First-principles data

MoOBr₃(a) → MoBr₃(a) + O(a) on the Mo(110) facet by rev-vdW-DF2 (remark: this method missed its lab check; a reactant or product has no intact minimum; further bonds break past the saddle) → activation energy from the adsorbed reactant 0.67 eV
surface decomposition of SiClF* to SiF* + Cl* on the Si termination of tetragonal-phase MoSi₂(112) by r2SCAN+rVV10//rev-vdW-DF2 (remark: the same calculation in rev-vdW-DF2 missed its lab check) → activation energy from the adsorbed reactant 0.38 eV
the reaction Rh(PF3)4* → Rh(PF3)3* + PF3* on Rh(111) by RPBE//rev-vdW-DF2 → activation energy from the adsorbed reactant 0.06 eV
SiI₂N(C(CH₃)(NCH₃))(CH₃)(a) fragmentation to SiIN(C(CH₃)(NCH₃))(CH₃)(a) + I(a) on (111)-oriented CoSi₂ with a terminating layer of Si by r2SCAN+rVV10//rev-vdW-DF2 (remark: the same calculation in rev-vdW-DF2 missed its lab check) → activation energy from the adsorbed reactant 0.15 eV
dissociation of adsorbed HI into adsorbed H and I on W(110) by RPBE//rev-vdW-DF2 (remark: the saddle is mainly another motion than the bond's breaking) → activation energy from the adsorbed reactant 0.05 eV, TS energy vs. gas-phase reactant -0.21 eV
elementary step Al(Me-amd)(C₂H₅)* → Al(C₂H₅)* + Me-amd* on the Al/Sc-terminated Al₃Sc (111) facet, Me-amd: N,N'-dimethylacetamidinate by r2SCAN+rVV10//rev-vdW-DF2 (remark: the same calculation in rev-vdW-DF2 missed its lab check; DFT didn't follow the whole path) → activation energy from the adsorbed reactant 0.39 eV
surface reaction Ir(cyclo[C(CHCH₃)CHCHCHCH])(cod)(ads) → Ir(cod)(ads) + cyclo[C(CHCH₃)CHCHCHCH](ads) on Ir(211), cod: 1,5-cyclooctadiene by rev-vdW-DF2 (remark: this method missed its lab check; the barrier may be far too high, as the path may not begin at the reactant's lowest pose) → activation energy from the adsorbed reactant 0.65 eV
*Nb(CH₃)Cl₂ → *Nb(CH₃)Cl + *Cl on NbSi₂(10-12) (Si-terminated) by rev-vdW-DF2 (remark: this method missed its lab check; the surface itself rearranges) → activation energy from the adsorbed reactant 0.52 eV
SiOC(CH₃)(CHC(CH₃)(O))* → acac* + Si* on the Ru(10-15) surface, acac: acetylacetonate by RPBE//rev-vdW-DF2 → activation energy from the adsorbed reactant 0.50 eV
the reaction CH3C(C)CH2* → CH3C(C)CH* + H* on Al/Ni-terminated NiAl(110) by RPBE//rev-vdW-DF2 → activation energy from the adsorbed reactant 1.23 eV
CHCHCH(a) → C₂H₂(a) + CH(a), RhAl(110), Al/Rh termination by r2SCAN+rVV10//rev-vdW-DF2 (remark: the same calculation in rev-vdW-DF2 missed its lab check; the saddle has no imaginary mode on a rigid slab; the barrier may be too low, as DFT didn't follow the whole path) → activation energy from the adsorbed reactant 1.29 eV
hydrogen transfer from CH₂OH* to the Sc/Si-terminated ScSi(010) surface (c < a < b axis convention) to give HCHO* and H* by rev-vdW-DF2 (remark: this method missed its lab check) → activation energy from the adsorbed reactant 0.66 eV
the reaction CCCHCHCHO* → CCCHCCHO* + H* on Cu(111) by r2SCAN+rVV10//rev-vdW-DF2 (remark: the same calculation in rev-vdW-DF2 missed its lab check) → activation energy from the adsorbed reactant 0.99 eV
the reaction CH2C* → CH2* + C* on Si-terminated tetragonal WSi2(112) by rev-vdW-DF2 (remark: this method missed its lab check; the surface itself rearranges; the saddle has no imaginary mode on a rigid slab; the saddle is mainly another motion than the bond's breaking) → activation energy from the adsorbed reactant 1.20 eV
reaction Ru(chd)(CO)* → Ru(chd)* + CO* on Ru/Si-terminated CsCl-type RuSi(110), chd: 1,3-cyclohexadiene by optB88-vdW//rev-vdW-DF2 (remark: the same calculation in rev-vdW-DF2 missed its lab check) → activation energy from the adsorbed reactant 0.58 eV
HCHO(a) → HCO(a) + H(a) on the Si-terminated (111) face of TiSi₂, Strukturbericht C54 by r2SCAN+rVV10//rev-vdW-DF2 (remark: the same calculation in rev-vdW-DF2 missed its lab check) → activation energy from the adsorbed reactant 1.09 eV, TS energy vs. gas-phase reactant -0.64 eV